Fe2B(001) (I4/mcm) grown on HfO2(001) (P42/nmc)
functional: r2SCAN+rVV10
remark: this method failed a lab check: work of separation
work of separation W_sep: 1.34 J m⁻²

Al(111) (Fm-3m) grown on CoSn(20-21) (P6/mmm)
functional: r2SCAN+rVV10
work of separation W_sep: 2.48 J m⁻²
shortest interfacial contact distance: 2.38 Å
work function difference (film minus the substrate): -0.577 eV

Co2Si(001) (Pnma) grown on ZnCl2(110) (Pna21)
functional: r2SCAN+rVV10
remark: this method failed a lab check: work of separation
work of separation W_sep: 0.800 J m⁻²

HfSi(001) (Pnma) grown on PbTiO3(100) (P4mm)
functional: r2SCAN+rVV10
remark: this method failed a lab check: work of separation
work of separation W_sep: 1.90 J m⁻²